CuAl3 in I4/mmm was studied in DFT (LDA), where its V/N equals 14 A^3/atom.
antiperovskite Ti3AlC was studied in PET-OMat-S (machine-learned potential), where its lowest zone-center optical phonon frequency (negative if imaginary) equals 225.9 1/cm.